Computed values

[r2SCAN+rVV10 shifted to the HSE06 gap] Ba2InSmTe5 (Cmc2_1): refractive index at long wavelengths = 2.77, electronic permittivity = 7.69, refractive index at 589 nm = 3.14, birefringence at long wavelengths = 0.133, birefringence at 589 nm = 0.284, onset of direct absorption at 1 per μm = 1.50 eV
[r²SCAN] MgCd4O5 (I4/mmm): electrons per atom (filled shells, Cd 4d) = 9.9, band centre from the valence band top (filled shells, Cd 4d) = -6.97 eV, electrons per atom (filled shells, O 2p) = 5.3, band centre from the valence band top (filled shells, O 2p) = -2.36 eV
[r²SCAN] BrClEu2H2 (P4mm): energy above hull = 6 meV/atom, cohesive energy = 3.61 eV/atom, density = 5.89 g/cm³
[r²SCAN] In2NiYb (Cmcm): formation energy = -0.47 eV/atom